compound  space group  system  method  remark  result
InAlO3 (indium aluminum oxide)  R32, rhombohedral  -  DFT (PBEsol)  doubtful  hole mass (harmonic mean over directions) 1.775 m_e
2H-WSSe  P63mc  sheet, 1 layer  r2SCAN+rVV10  doubtful  hole mass (harmonic mean over directions) 0.438 m_e
RbBSe3  P2_1/c, monoclinic  -  r2SCAN meta-GGA  -  hole mass (harmonic mean over directions) 1.200 m_e
YScAl2N4 (yttrium scandium aluminum nitride)  Pmmm, orthorhombic  -  DFT-LDA  -  hole mass (harmonic mean over directions) 0.366 m_e
BaSrPb2O6 (barium strontium lead oxide)  Imm2, orthorhombic  -  LAK  doubtful  hole mass (harmonic mean over directions) 1.021 m_e
Mg4SiGe3N8  P1, triclinic  -  DFT (PBEsol)  -  hole mass (harmonic mean over directions) 1.808 m_e
In2SeS  P3m1  -  PBE+D3(BJ)  -  hole mass (harmonic mean over directions) 0.190 m_e
Al2AsSb  Cm, monoclinic  -  DFT (PBE)  -  hole mass (harmonic mean over directions) 0.189 m_e; shear modulus (Hill average) 33.52 GPa; Young's modulus (Hill average) 84.14 GPa
delta-gallium selenide  -  two-dimensional (2D) nanosheet, 2L  r2SCAN+D4  -  hole mass (harmonic mean over directions) 2.012 m_e
HfZrCl8  P2  -  DFT-LDA  doubtful  hole mass (harmonic mean over directions) 1.232 m_e
Cd4SSeTe2  Pmm2, orthorhombic  -  DFT (PBEsol)  -  hole mass (harmonic mean over directions) 0.136 m_e
BiSbTe3  R-3m, rhombohedral  two-dimensional (2D) nanosheet, 3L  PBE+D3(BJ)  -  hole mass (harmonic mean over directions) 0.608 m_e
HfGeSi4N8  P1, triclinic  -  DFT (PBE)  doubtful  hole mass (harmonic mean over directions) 1.512 m_e
Pt2SeSTe2  -  two-dimensional (2D) nanosheet  r2SCAN meta-GGA  doubtful  hole mass (harmonic mean over directions) 1.171 m_e
WMoS4 (tungsten molybdenum sulfide)  Cm, monoclinic  -  PBE+D3(BJ)  -  hole mass (harmonic mean over directions) 0.670 m_e
wurtzite AlN  P63mc  -  DFT-LDA  -  hole mass (harmonic mean over directions) 0.674 m_e